Calculated properties

compound	symmetry	functional	ΔE_f [eV/atom]
Sr2PdGa3	Fmmm, orthorhombic	PET-OMat-S (machine-learned potential)	-0.6